DFT results

At the CCSD(T)//ωB97X-D3(BJ) level, the gas-phase ion-pair formation e⁻ + BMe → B⁺ + CH3⁻ + e⁻ (remark: not checked against measurements) shows a thermodynamic threshold (T = 0 K) of 12.06 eV.
At the B2GP-PLYP-D3(BJ)//ωB97X-D3(BJ) level, the gas-phase DEA pathway from Hf(SH)2 to the fragment anion SH⁻ and its neutral counterpart Hf(SH) (remark: not checked against measurements; spin-contaminated) shows a thermodynamic threshold (T = 0 K) of 1.99 eV.
At the ωB97M-V//ωB97X-D3(BJ) level, the gas-phase ion-pair formation e⁻ + Ti(NH2)(NMe2)2 → Ti(NH2)(NMe2)⁺ + NMe2⁻ + e⁻ (remark: not checked against measurements) shows a thermodynamic threshold (T = 0 K) of 9.05 eV.
At the CCSD(T)//ωB97X-D3(BJ) level, the gas-phase dissociative ionization e⁻ + AlCpCl → AlCl + Cp⁺ + 2 e⁻ (remark: not checked against measurements) shows a thermodynamic threshold (T = 0 K) of 9.93 eV.
At the ωB97M-V//ωB97X-D3(BJ) level, dissociative electron capture by gaseous CrO2 to give CrO⁻ and atomic oxygen (remark: not checked against measurements; unsure, as CCSD(T) disagrees; a ground state's spin is unsure) shows a thermodynamic threshold (T = 0 K) of 3.88 eV.
At the B2GP-PLYP-D3(BJ)//ωB97X-D3(BJ) level, the gas-phase dissociative ionization e⁻ + APTES → CH3CH2OSi(CH2CH2)(OCH2CH3)2⁺ + CH2NH2 + 2 e⁻ (parent molecule: (3-aminopropyl)triethoxysilane) (remark: not checked against measurements) shows a thermodynamic threshold (T = 0 K) of 9.55 eV.
At the CCSD(T)//ωB97X-D3(BJ) level, the appearance of I⁺ from gaseous SiHClI under electron impact (co-products: SiHCl + 2 e⁻) (remark: not checked against measurements) shows a thermodynamic threshold (T = 0 K) of 12.06 eV.
At the PBE0-D3(BJ)//ωB97X-D3(BJ) level, the gas-phase dissociative ionization e⁻ + TiMeCl2 → TiMeCl + Cl⁺ + 2 e⁻ (remark: not checked against measurements) shows a thermodynamic threshold (T = 0 K) of 17.73 eV.
At the PBE0-D3(BJ)//ωB97X-D3(BJ) level, the gas-phase DEA pathway from GaCl2(NC4H8) to the fragment anion NC4H8⁻ and its neutral counterpart GaCl2 (ligand: pyrrolidino) (remark: not checked against measurements) shows a thermodynamic threshold (T = 0 K) of 2.52 eV.
According to PBE0-D3(BJ)//ωB97X-D3(BJ), the gas-phase electron-impact dissociative ionization e + CrO2Br2 → CrOBr2⁺ + O + 2e (remark: not checked against measurements; the double hybrid and the other functionals disagree) has a thermodynamic threshold (T = 0 K) of 13.73 eV.
According to r²SCAN-D4//ωB97X-D3(BJ), dissociative electron capture by gaseous Fe(CO)4(PH3) to form the Fe(CO)3(PH3)⁻ anion and neutral CO (remark: not checked against measurements) has a thermodynamic threshold (T = 0 K) of -0.07 eV.
At the r²SCAN-D4//ωB97X-D3(BJ) level, the gas-phase dipolar dissociation e⁻ + Ru(CO)4(NH3) → Ru(CO)3(NH3)⁻ + CO⁺ + e⁻ (remark: not checked against measurements) shows a thermodynamic threshold (T = 0 K) of 14.37 eV.